DFT results

r²SCAN+U predicts that BaNi(SeO₃)₂ (space group No. 15) has a G of 23.3 GPa, an elastic modulus of 60.1 GPa, a Poisson coefficient of 0.29, a crystallographic density Dx of 4.65 g/cc, a K of 40.4 GPa and a universal anisotropic index of 1.3.

r²SCAN+rVV10 gives C₂₄H₂₀Mn₃N₁₀O₁₀ (space group No. 2) a G of 7.9 GPa, an elastic modulus of 20.9 GPa, a Poisson coefficient of 0.33, a crystallographic density Dx of 1.89 g/cc, a K of 17.9 GPa and a universal anisotropic index of 5.4.

r2SCAN gives the Ba-In compound Ba₂In (space group No. 139) a G of 8.9 GPa, an elastic modulus of 22.0 GPa, a Poisson coefficient of 0.24, a crystallographic density Dx of 4.42 g/cc, a K of 13.6 GPa and a universal anisotropic index of 0.88.

r2SCAN gives Ba₂SrGe₁₂O₂₇ (space group No. 5) a G of 47.0 GPa, an elastic modulus of 122 GPa, a Poisson coefficient of 0.30, a crystallographic density Dx of 5.02 g/cc, a K of 98.7 GPa and a universal anisotropic index of 0.16.

r2SCAN gives titanium nickel oxide (Ti₄Ni₂O) (space group No. 227) a G of 99.6 GPa, an elastic modulus of 250 GPa, a Poisson coefficient of 0.26, a crystallographic density Dx of 6.01 g/cc, a K of 171 GPa and a universal anisotropic index of 0.00. Experiment gives Ti4Ni2O (phase not stated) a Young's modulus of 261.9 GPa (reaction phase in brazed joint, nanoindentation).

r²SCAN+rVV10 gives CaB₂Se₆ (space group No. 64) a G of 13.2 GPa, an elastic modulus of 34.2 GPa, a Poisson coefficient of 0.30, a crystallographic density Dx of 4.22 g/cc, a K of 23.4 GPa and a universal anisotropic index of 2.6.

r2SCAN gives strontium gold indium germanide (SrAuIn₂Ge) (space group No. 107) a G of 25.0 GPa, an elastic modulus of 65.8 GPa, a Poisson coefficient of 0.32, a crystallographic density Dx of 7.90 g/cc, a K of 59.8 GPa and a universal anisotropic index of 0.43.

r2SCAN predicts that Ta3ZnN (space group Cmcm) has a G of 106 GPa, an elastic modulus of 278 GPa, a Poisson coefficient of 0.31, a crystallographic density Dx of 14.6 g/cc, a K of 243 GPa and a universal anisotropic index of 0.90.

r2SCAN gives the Y-Ir-In compound Y₃IrIn₅ (space group No. 189) a G of 47.4 GPa, an elastic modulus of 118 GPa, a Poisson coefficient of 0.25, a crystallographic density Dx of 7.93 g/cc, a K of 77.5 GPa and a universal anisotropic index of 0.21.

r²SCAN+rVV10 predicts that indium tin selenide (In₂Sn₂Se₅) (space group No. 12) has a G of 14.7 GPa, an elastic modulus of 37.6 GPa, a Poisson coefficient of 0.28, a crystallographic density Dx of 5.52 g/cc, a K of 23.5 GPa and a universal anisotropic index of 1.2.

r2SCAN predicts that BaSrAuGe₂Si (space group No. 69) has a G of 41.9 GPa, an elastic modulus of 102 GPa, a Poisson coefficient of 0.21, a crystallographic density Dx of 6.35 g/cc, a K of 57.8 GPa and a universal anisotropic index of 0.42.

r2SCAN predicts that calcium platinum phosphide (Ca₂Pt₅P₂) (space group No. 123) has a G of 54.5 GPa, an elastic modulus of 145 GPa, a Poisson coefficient of 0.34, a crystallographic density Dx of 12.4 g/cc, a K of 145 GPa and a universal anisotropic index of 0.56.

r2SCAN predicts that the Sc-Ag-In compound Sc₃AgIn₂ (space group No. 123) has a G of 34.0 GPa, an elastic modulus of 89.0 GPa, a Poisson coefficient of 0.31, a crystallographic density Dx of 6.06 g/cc, a K of 76.8 GPa and a universal anisotropic index of 2.4.

r2SCAN predicts that gadolinium ruthenium oxide (Gd₃RuO₇) (space group No. 63) has a G of 81.6 GPa, an elastic modulus of 207 GPa, a Poisson coefficient of 0.27, a crystallographic density Dx of 7.90 g/cc, a K of 143 GPa and a universal anisotropic index of 0.30.

r²SCAN+U predicts that barium yttrium titanium oxide (Ba₂YTi₃O₈) (space group No. 123) has a G of 76.3 GPa, an elastic modulus of 194 GPa, a Poisson coefficient of 0.27, a crystallographic density Dx of 5.81 g/cc, a K of 129 GPa and a universal anisotropic index of 0.65.

r2SCAN predicts that lanthanum ruthenium rhodium boride (LaRu₂RhB₂) (space group No. 65) has a G of 109 GPa, an elastic modulus of 279 GPa, a Poisson coefficient of 0.29, a crystallographic density Dx of 9.51 g/cc, a K of 218 GPa and a universal anisotropic index of 0.25.

r2SCAN gives the Sr-In-Ga compound Sr₂InGa₂ (space group No. 12) a G of 26.6 GPa, an elastic modulus of 65.1 GPa, a Poisson coefficient of 0.22, a crystallographic density Dx of 5.04 g/cc, a K of 39.2 GPa and a universal anisotropic index of 0.32.

r2SCAN gives the Ba-Pd compound BaPd (space group No. 63) a G of 14.6 GPa, an elastic modulus of 38.2 GPa, a Poisson coefficient of 0.31, a crystallographic density Dx of 6.61 g/cc, a K of 33.6 GPa and a universal anisotropic index of 0.30.

r2SCAN predicts that the Ba-Au-Zn-Ga compound Ba₂AuZn₃Ga₄ (space group No. 115) has a G of 27.4 GPa, an elastic modulus of 70.4 GPa, a Poisson coefficient of 0.29, a crystallographic density Dx of 7.08 g/cc, a K of 55.0 GPa and a universal anisotropic index of 0.49.

r2SCAN predicts that lanthanum rhodium silver antimonide (La₂Rh₄AgSb₃) (space group No. 115) has a G of 33.0 GPa, an elastic modulus of 91.0 GPa, a Poisson coefficient of 0.38, a crystallographic density Dx of 9.08 g/cc, a K of 124 GPa and a universal anisotropic index of 0.68.

r2SCAN gives barium nickel hafnium sulfide (BaNiHfS₃) (space group No. 63) a G of 44.3 GPa, an elastic modulus of 112 GPa, a Poisson coefficient of 0.27, a crystallographic density Dx of 6.39 g/cc, a K of 79.7 GPa and a universal anisotropic index of 0.51.

r2SCAN gives lanthanum rhodium zinc silicide (LaRhZnSi₂) (space group No. 119) a G of 62.2 GPa, an elastic modulus of 160 GPa, a Poisson coefficient of 0.28, a crystallographic density Dx of 6.77 g/cc, a K of 122 GPa and a universal anisotropic index of 0.22.

r²SCAN+rVV10 gives ZnSnSbP (space group No. 9) a G of 34.3 GPa, an elastic modulus of 86.8 GPa, a Poisson coefficient of 0.26, a crystallographic density Dx of 5.31 g/cc, a K of 61.3 GPa and a universal anisotropic index of 0.55.

r2SCAN predicts that the Pd-Ag-Ga compound Pd₄Ag₃Ga (space group No. 139) has a G of 36.7 GPa, an elastic modulus of 101 GPa, a Poisson coefficient of 0.38, a crystallographic density Dx of 10.9 g/cc, a K of 144 GPa and a universal anisotropic index of 4.2.

r2SCAN predicts that terbium ruthenium germanide (Tb₂Ru₃Ge₅) (space group No. 72) has a G of 77.6 GPa, an elastic modulus of 198 GPa, a Poisson coefficient of 0.28, a crystallographic density Dx of 9.32 g/cc, a K of 148 GPa and a universal anisotropic index of 0.13.

r2SCAN predicts that BaCaLa2Co (space group P4/mmm) has a G of 13.7 GPa, an elastic modulus of 33.7 GPa, a Poisson coefficient of 0.23, a crystallographic density Dx of 4.65 g/cc, a K of 19.5 GPa and a universal anisotropic index of 0.42.

r2SCAN gives Zr6SnTe (space group Pm-3) a G of 36.6 GPa, an elastic modulus of 98.6 GPa, a Poisson coefficient of 0.35, a crystallographic density Dx of 7.44 g/cc, a K of 107 GPa and a universal anisotropic index of 2.2.

r²SCAN+rVV10 gives C₆H₈Ag₂N₄O₆S (space group No. 2) a G of 10.2 GPa, an elastic modulus of 27.5 GPa, a Poisson coefficient of 0.35, a crystallographic density Dx of 2.89 g/cc, a K of 22.1 GPa and a universal anisotropic index of 6.8.

r2SCAN predicts that Ba₂Pd₆SiP (space group No. 166) has a G of 28.2 GPa, an elastic modulus of 77.5 GPa, a Poisson coefficient of 0.37, a crystallographic density Dx of 7.85 g/cc, a K of 101 GPa and a universal anisotropic index of 0.50.

r2SCAN gives ordered Hf₀.₅Zr₀.₅Mn₂ (space group No. 186) a G of 85.2 GPa, an elastic modulus of 193 GPa, a Poisson coefficient of 0.14, a crystallographic density Dx of 8.35 g/cc, a K of 88.5 GPa and a universal anisotropic index of 0.01.

r2SCAN gives the Y-Mg-Sn compound Y₃Mg₂Sn (space group No. 164) a G of 30.1 GPa, an elastic modulus of 75.9 GPa, a Poisson coefficient of 0.26, a crystallographic density Dx of 4.49 g/cc, a K of 52.9 GPa and a universal anisotropic index of 2.8.

r2SCAN gives the Li-Ca compound Li₂Ca (space group No. 227) a G of 3.8 GPa, an elastic modulus of 10.7 GPa, a Poisson coefficient of 0.39, a crystallographic density Dx of 1.05 g/cc, a K of 15.7 GPa and a universal anisotropic index of 0.16.